DFT results

Task: estimate the PET-OMat-S (machine-learned potential) result for NaLiCu$_2$Te$_2$ (sodium lithium copper telluride) (space group No. 164).
Answer: formation energy from the elements -0.51 eV per atom